MoSe2, Nb substituting for Mo in a sheet, 14.3% Nb by PBEsol → thickness d from the bottommost to the topmost atom 3.354 angstrom, average distance from the impurity site to the 6 nearest atoms 2.561 angstrom, areal strain based on area per atom 0.989 %
Cu, (0001) surface slab, approx. thickness 10 Å, Au instead of the outermost Cu by PBEsol (remark: doubtful) → thickness d from the bottommost to the topmost atom 8.988 angstrom, distance from a substituted site to the nearest host atom in the film 2.844 angstrom
InTe, I substituting for Te in a sheet, 12.5% I by PBE → thickness d from the bottommost to the topmost atom 5.670 angstrom, average distance from the impurity site to the 3 nearest atoms 3.085 angstrom, areal strain based on area per atom 2.444 %
ZrPtSe2Te2, Bi at the Te position (Bi_Te) (next to 2 Pt and 1 Zr) in a sheet, Bi doping level: 25% by PBE → thickness d from the bottommost to the topmost atom 3.618 angstrom, average distance from the impurity site to the 3 nearest atoms 2.890 angstrom, areal strain based on area per atom 2.332 %
SnSSe, F at the S position (F_S) in a sheet, F doping level: 25% by LDA → thickness d from the bottommost to the topmost atom 3.150 angstrom, average distance from the impurity site to the 3 nearest atoms 2.402 angstrom, areal strain based on area per atom 0.296 %
GeSb2Te4, neutral Sb vacancy defect (Vac_Sb) (site 1 of 2) in a sheet, 28 atoms/cell by PBE → thickness d from the bottommost to the topmost atom 11.02 angstrom, average nearest-neighbor outward relaxation at the defect site -0.060 angstrom, largest host-atom relaxation distance 0.514 angstrom
P, substitutional Sb atom (Sb_P) in a sheet, Sb doping level: 3.12% by r²SCAN → thickness d from the bottommost to the topmost atom 1.665 angstrom, average distance from the impurity site to the 3 nearest atoms 2.545 angstrom, areal strain based on area per atom 1.537 %
HAlO2, neutral O vacancy defect (Vac_O) (3-fold site) in a sheet, 32 atoms/cell by PBEsol → thickness d from the bottommost to the topmost atom 5.335 angstrom, average nearest-neighbor outward relaxation at the defect site -1.032 angstrom, largest host-atom relaxation distance 1.037 angstrom